According to DFT-PBEsol, Ag3TlZrS4 (space group P-43m) has an ε(0) of 8.5.